First-principles data

* non-crystalline In-Ga oxide of metal composition In:Ga = 2:1, In atom (bonded to 5 O; 2.88 Å from the defect) at interstitial H (charge +1; as a hydroxyl; nearest metals In at 2.5 Å, In at 2.7 Å, In at 2.7 Å, In at 2.8 Å and In at 2.9 Å): HSE06 on r²SCAN geometries (remark: such values missed their lab check, which had only other elements; a learned potential made the glass) quadrupole coupling C_Q of ¹¹⁵In 214 MHz
* non-crystalline In-Ga oxide of metal composition In:Ga = 3:1, In atom (bonded to 6 O at 2.02 to 2.38 Å), non-defective cell, melt-quench realization 8: r²SCAN with semicore states (remark: such values missed their lab check, which had only other elements; a learned potential made the glass) quadrupole coupling C_Q of ¹¹⁵In -332 MHz
* non-crystalline In-Zn oxide of metal composition In:Zn = 2:1, In atom (bonded to 6 O; to 4 O without the defect; 3.95 Å from the defect) at an O vacancy (charge 0; the missing O was bonded to 3 In; nearest metals In at 1.7 Å, In at 2.1 Å, In at 3.4 Å, In at 3.6 Å and In at 3.8 Å): HSE06 on r²SCAN geometries (remark: such values missed their lab check, which had only other elements; a learned potential made the glass; it may ionize in a larger cell) quadrupole coupling C_Q of ¹¹⁵In 267 MHz
* non-crystalline In-Zn oxide of metal composition In:Zn = 5:1, In atom (bonded to 6 O; 3.25 Å from the defect) at an O vacancy holding one H (charge +1; as H on metal; the missing O was bonded to 4 In; nearest metals In at 2.0 Å, In at 2.4 Å, In at 2.5 Å, In at 2.7 Å and Zn at 3.1 Å): LAK on r²SCAN geometries (remark: such values missed their lab check, which had only other elements; a learned potential made the glass) quadrupole coupling C_Q of ¹¹⁵In -63 MHz
* amorphous 3:1:1 indium-gallium-zinc oxide, In atom (bonded to 5 O; to 6 O without the defect; 2.91 Å from the defect) at interstitial H (charge -1; as a hydroxyl; nearest metals Zn at 2.5 Å, Ga at 2.7 Å, In at 2.7 Å, Zn at 2.7 Å and In at 2.9 Å): HSE06 on r²SCAN geometries (remark: such values missed their lab check, which had only other elements; a learned potential made the glass; it may ionize in a larger cell; metals trap two of the electrons, and in HSE06 such forms are almost never as stable as charge +1) quadrupole coupling C_Q of ¹¹⁵In -179 MHz
* amorphous 2:3:1 indium-gallium-zinc oxide, In atom (with a share of the trapped electrons; neighbours O at 2.14, 2.19 and 2.23 Å; nearest metal Ga at 2.99 Å; 1.63 Å from the defect) at an O vacancy (charge 0; the missing O was bonded to 1 In and 2 Ga; nearest metals In at 1.6 Å, Ga at 1.8 Å, Ga at 2.1 Å, In at 2.9 Å and In at 3.6 Å): LAK on r²SCAN geometries (remark: such values missed their lab check, which had only other elements; a learned potential made the glass; the sign means little, as η is near 1) quadrupole coupling C_Q of ¹¹⁵In -197 MHz, field-gradient asymmetry η 0.91
* amorphous 3:2:1 indium-gallium-zinc oxide, In atom (bonded to 6 O at 2.11 to 2.45 Å), non-defective cell, melt-quench realization 7: r²SCAN with semicore states (remark: such values missed their lab check, which had only other elements; a learned potential made the glass) quadrupole coupling C_Q of ¹¹⁵In 111 MHz
* amorphous 10:1:1 indium-gallium-zinc oxide, In atom (bonded to 5 O; 2.45 Å from the defect) at an O vacancy (charge +2; the missing O was bonded to 3 In and 1 Ga; nearest metals Ga at 2.0 Å, In at 2.3 Å, In at 2.4 Å, In at 2.9 Å and In at 3.5 Å): HSE06 on r²SCAN geometries (remark: such values missed their lab check, which had only other elements; a learned potential made the glass; includes a lasting rearrangement of the glass; the sign means little, as η is near 1) quadrupole coupling C_Q of ¹¹⁵In -199 MHz